DFT results

crystal	symmetry	functional	result
orthorhombic BaGa2Te4	Cccm	r²SCAN+rVV10	electron effective mass along the a axis 0.25 m0; electron m* (∥ c) 0.26 m0; electron effective mass along the b axis 0.26 m0
hexagonal Zr2VMn3	P63/mmc	r2SCAN meta-GGA	average vanadium spin moment with its induced spin polarisation included 2.05 Bohr magnetons; average manganese spin moment with its induced spin polarisation included 2.03 Bohr magnetons
monoclinic C13H17NO4S	P21	r²SCAN+rVV10	shortest H–N bond length 1.02 angstrom; shortest C–H bond length 1.08 angstrom; shortest C–O bond length 1.37 angstrom; closest C–C contact distance 1.39 angstrom; shortest O–S bond length 1.43 angstrom; shortest C–N bond length 1.46 angstrom
orthorhombic Sc5Ga2Sn2	Cmce	r2SCAN meta-GGA	interband ε2 at 3 eV 11; interband ε2 at 5 eV 9.7